DFT results

formula & symmetry & theory & remark & energy of mixing from TaMoCo5Pt and NbMoCo5Pt in the P1 structure [meV/atom] \\
\hline
TaNb2Mo3Co15Pt3 & P1 & DFT-r2SCAN & doubtful & -0.209 \\